Simulation summary

We ran r2SCAN on tetragonal ScNb2O6 (space group No. 136) and found that its density is 5.07 g/cm³, its energy above competing phases is 49 meV/atom, its cohesive energy is 6.89 eV/atom and its states at Fermi level is 0.19 per eV per atom.